DFT results

DFT-r2SCAN run on SrRu2O6 (No. 193), temp. 300 K finished: cutoff frequency for 50% of the phonon heat transport = 66 1/cm, cutoff frequency for 90% of the phonon heat transport = 196 1/cm